crystal & symmetry & system & theory & remark & result \\
\hline
tetragonal BaCaSe$_2$ (barium calcium selenide) & P4/mmm, No. 123 & - & PET-OMAD-S (machine-learned potential) & - & aggregate shear-wave velocity V$_S$ 2.374 km s⁻¹; Debye characteristic temperature from elastic data 250.2 K \\
Rh3PtGa2 & P2/m & +2% biaxial strain in the (001) plane & TM & - & D(E) averaged from about 0.2 eV below to about 0.2 eV above E$_F$ 0.722 states/eV per atom \\
Cd4Hg2TeSSe4 & No. 8 & - & PET-OMat-S (machine-learned potential) & - & K$_0$ 42 GPa \\
rhombohedral Sc$_2$SnP (scandium tin phosphide) & R$\bar{3}$m, No. 166 & - & HSE06 & - & K$_0$ 82 GPa \\
tetragonal AgGa$_2$PSe$_2$ & I$\bar{4}$m2, No. 119 & - & LDA & doubtful: it includes the strain energy of another functional's geometry & formation enthalpy -0.35 eV/atom \\
reidite (zirconium silicate) & - & (001) biaxial strain, ε = +2.4% & PET-OMAD-S+D3(BJ) (machine-learned potential) & - & strain energy per atom 16.41 meV atom⁻¹; ⟨σ$_∥$⟩ (tension positive) 11.04 GPa \\
tetragonal CaSnAs$_2$ (calcium tin arsenide) & I$\bar{4}$2d, No. 122 & - & r²SCAN+D3(BJ)-ATM & - & calculated lowest direct band-gap energy E$_{dir}$ 1.192 eV \\
NaAgF6 & R-3 & -1% uniaxial strain along [1-100] & r²SCAN & without LO-TO splitting & maximum zone-center phonon frequency (no LO-TO splitting) 637 cm⁻¹ \\